Simulation summary

We ran r²SCAN on Li2TiCrSe4 [P2/m] and found that its total magnetic moment per atom is 0.50 μB per atom.